With PBEsol, we obtain for MgNb6O16 [P1, no. 1] a ρ_calc of 5.11 g/cm3 and an E_hull (compound itself excluded from the hull) of 58 meV atom⁻¹. With r2SCAN+U, we obtain for CuBe4CoO6 [P-3m1, no. 164] a ρ_calc of 4.51 g/cm3 and an E_hull (compound itself excluded from the hull) of 18 meV atom⁻¹. Calculations on Hf4CN3 [P4/mmm, no. 123] with r²SCAN yield a ρ_calc of 13.49 g/cm3, an E_hull (compound itself excluded from the hull) of 22 meV atom⁻¹, a crystal binding energy relative to isolated atoms of 7.65 eV/atom and a DOS at EF of 0.27 per eV per atom. With r²SCAN, we obtain for IrP2 [Fdd2, no. 43] a ρ_calc of 9.18 g/cm3, an E_hull (compound itself excluded from the hull) of 29 meV atom⁻¹ and a crystal binding energy relative to isolated atoms of 5.43 eV/atom. In the lab, IrP2 (arsenopyrite, P21/c) shows a density of 9.33 g/cm³ (298 K). With r²SCAN, we obtain for Sc3C2S2 [C2/m] a ρ_calc of 3.48 g/cm3, an E_hull (compound itself excluded from the hull) of 134 meV atom⁻¹, a crystal binding energy relative to isolated atoms of 6.12 eV/atom and a DOS at EF of 0.39 per eV per atom. With r²SCAN, we obtain for NaZnSb [Pbca, no. 61] a ρ_calc of 5.06 g/cm3, an E_hull (compound itself excluded from the hull) of 11 meV atom⁻¹ and a crystal binding energy relative to isolated atoms of 2.11 eV/atom. Calculations on RaBa2PbTe4 [Cmmm, no. 65] with r²SCAN yield a ρ_calc of 5.93 g/cm3, an E_hull (compound itself excluded from the hull) of 26 meV atom⁻¹ and a crystal binding energy relative to isolated atoms of 3.84 eV/atom. With r2SCAN+rVV10, we obtain for wurtzite GaSb [P63mc, no. 186] a ρ_calc of 5.60 g/cm3, an E_hull (compound itself excluded from the hull) of 12 meV atom⁻¹ and a crystal binding energy relative to isolated atoms of 3.11 eV/atom. Experiment gives GaSb (F-43m) a density of 5.61 g/cm³ (300 K) and a cohesive energy of 139 kcal/mol, or 3.01 eV per atom (four-coordinate structure). With r²SCAN, we obtain for Fe3Pd2 [I4/mmm] a ρ_calc of 9.40 g/cm3, an E_hull (compound itself excluded from the hull) of 25 meV atom⁻¹, a crystal binding energy relative to isolated atoms of 4.52 eV/atom and a DOS at EF of 0.56 per eV per atom. Calculations on ScNiZnSn [F-43m, no. 216] with PBEsol yield a ρ_calc of 7.47 g/cm3, an E_hull (compound itself excluded from the hull) of 144 meV atom⁻¹ and a DOS at EF of 0.37 per eV per atom. Calculations on Sb4O5F2 [P21/c, no. 14] with r2SCAN+D4 yield a ρ_calc of 5.08 g/cm3 and an E_hull (compound itself excluded from the hull) of 39 meV atom⁻¹. Calculations on rhombohedral CaUO4 with r2SCAN+U yield a ρ_calc of 7.43 g/cm3. In experiments on it, the density is 7.45 g/cm³. With r²SCAN, we obtain for MgAgAs [F-43m, no. 216] a ρ_calc of 5.72 g/cm3, a crystal binding energy relative to isolated atoms of 2.74 eV/atom and a DOS at EF of 0.055 per eV per atom. With r²SCAN, we obtain for Pa5Ni4In [P4/m, no. 83] a ρ_calc of 12.98 g/cm3, an E_hull (compound itself excluded from the hull) of 13 meV atom⁻¹, a crystal binding energy relative to isolated atoms of 5.61 eV/atom and a DOS at EF of 0.97 per eV per atom. With r²SCAN, we obtain for half-Heusler TiNiSn [F-43m] a ρ_calc of 7.27 g/cm3, an E_hull (compound itself excluded from the hull) of -144 meV atom⁻¹ and a crystal binding energy relative to isolated atoms of 4.78 eV/atom. Experimentally, it has a density of 7.14 g/cm³ (AgAsMg type, powder, X-ray density). With r2SCAN+rVV10, we obtain for TlGeO3 [Pm-3m] a ρ_calc of 9.87 g/cm3, an E_hull (compound itself excluded from the hull) of 278 meV atom⁻¹, a crystal binding energy relative to isolated atoms of 4.16 eV/atom and a DOS at EF of 0.27 per eV per atom. With r2SCAN+rVV10, we obtain for Zr3Sn [Pm-3m, no. 221] a ρ_calc of 7.38 g/cm3, an E_hull (compound itself excluded from the hull) of 27 meV atom⁻¹, a crystal binding energy relative to isolated atoms of 5.77 eV/atom and a DOS at EF of 0.99 per eV per atom. With r²SCAN, we obtain for Hf2TiN [Immm, no. 71] a ρ_calc of 10.72 g/cm3, an E_hull (compound itself excluded from the hull) of 60 meV atom⁻¹, a crystal binding energy relative to isolated atoms of 6.57 eV/atom and a DOS at EF of 0.45 per eV per atom. With r²SCAN, we obtain for BaY4Ga2Te4 [P63/mmc, no. 194] a ρ_calc of 5.99 g/cm3, an E_hull (compound itself excluded from the hull) of 68 meV atom⁻¹, a crystal binding energy relative to isolated atoms of 4.45 eV/atom and a DOS at EF of 0.32 per eV per atom. With r²SCAN, we obtain for Cs2LiVO4 [I-4, no. 82] a ρ_calc of 4.47 g/cm3, an E_hull (compound itself excluded from the hull) of 43 meV atom⁻¹ and a crystal binding energy relative to isolated atoms of 4.78 eV/atom. Calculations on MgAl38SiSb40 [P-42m, no. 111] with r2SCAN+rVV10 yield a ρ_calc of 4.22 g/cm3, a crystal binding energy relative to isolated atoms of 3.47 eV/atom and a DOS at EF of 0.109 per eV per atom. Calculations on PrNi2Si2 [I4/mmm, no. 139] with r²SCAN yield a ρ_calc of 6.59 g/cm3, an E_hull (compound itself excluded from the hull) of -40 meV atom⁻¹ and a DOS at EF of 0.62 per eV per atom. Calculations on MnSiN2 [Pmc21, no. 26] with r²SCAN yield a ρ_calc of 4.36 g/cm3, an E_hull (compound itself excluded from the hull) of 44 meV atom⁻¹ and a crystal binding energy relative to isolated atoms of 5.37 eV/atom. In the lab, MnSiN2 (β-NaFeO2 type, Pna21) shows a density of 4.22 g/cm³ (directly measured, not X-ray). Calculations on MoTe2 [Pmn21, no. 31] with r2SCAN+rVV10 yield a ρ_calc of 7.46 g/cm3, an E_hull (compound itself excluded from the hull) of 15 meV atom⁻¹, a crystal binding energy relative to isolated atoms of 3.96 eV/atom and a DOS at EF of 0.22 per eV per atom. In experiments on MoTe2 (P63/mmc), the cohesive energy is 4.05 eV per atom (heats of formation). In experiments on MoTe2 (hexagonal, P63/mmc), the density is 7.7 g/cm³ (298 K). With r²SCAN, we obtain for LaAuO2 [R-3m, no. 166] a ρ_calc of 7.88 g/cm3, an E_hull (compound itself excluded from the hull) of 62 meV atom⁻¹ and a crystal binding energy relative to isolated atoms of 5.63 eV/atom. With r²SCAN, we obtain for Co2Fe3Se13 [C2/c] a ρ_calc of 6.66 g/cm3, an E_hull (compound itself excluded from the hull) of 47 meV atom⁻¹, a crystal binding energy relative to isolated atoms of 3.35 eV/atom and a DOS at EF of 0.26 per eV per atom. With r²SCAN, we obtain for A15 Nb3Ge [Pm-3n] a ρ_calc of 8.56 g/cm3, an E_hull (compound itself excluded from the hull) of 50 meV atom⁻¹, a crystal binding energy relative to isolated atoms of 6.13 eV/atom and a DOS at EF of 1.34 per eV per atom. Measurements on Nb3Ge (Pm-3n) find a density of 8.47 g/cm³ (β-W type, X-ray density). Calculations on Cu11CoIn4S16 [P-4m2, no. 115] with r2SCAN+rVV10 yield a ρ_calc of 4.75 g/cm3, an E_hull (compound itself excluded from the hull) of 27 meV atom⁻¹, a crystal binding energy relative to isolated atoms of 3.91 eV/atom and a DOS at EF of 0.59 per eV per atom. With HSE06, we obtain for rutile IrO2 a ρ_calc of 11.76 g/cm3 and an E_hull (compound itself excluded from the hull) of -333 meV atom⁻¹. In experiments on it, the density is 11.7 g/cm³. With r2SCAN+U, we obtain for Y2Cr2O7 [I41/a, no. 88] a ρ_calc of 5.32 g/cm3 and an E_hull (compound itself excluded from the hull) of 38 meV atom⁻¹. With r2SCAN+rVV10, we obtain for CaCdSi [F-43m, no. 216] a ρ_calc of 4.10 g/cm3, an E_hull (compound itself excluded from the hull) of 84 meV atom⁻¹ and a crystal binding energy relative to isolated atoms of 3.15 eV/atom. With r²SCAN, we obtain for MnAlSi [P4/nmm] a ρ_calc of 5.11 g/cm3, an E_hull (compound itself excluded from the hull) of -51 meV atom⁻¹ and a crystal binding energy relative to isolated atoms of 4.15 eV/atom.